Simulation summary

compound	symmetry	theory	remark	mixing enthalpy with respect to C2/m In$_2$O$_3$ and C2/m Al$_2$O$_3$ [meV atom⁻¹]
AlInO$_3$	C2/m, monoclinic	PBE	doubtful: the cell and its end members may not have kept one structure	-15.03